Calculated properties

- S5Se2Sn3TaTe [Pm, no. 6]: r2SCAN+rVV10 reflectance (589 nm) 25.13 %, index of refraction n for 589 nm light 2.828, absorption index k at 589 nm 0.676, index of refraction n for 193 nm light 2.123, absorption index k at 193 nm 2.193
- MoTa5W2 [P4/mmm, no. 123]: r2SCAN meta-GGA reflectance (589 nm) 47.97 %, absorption index k at 589 nm 2.662, index of refraction n for 193 nm light 1.475, absorption index k at 193 nm 3.566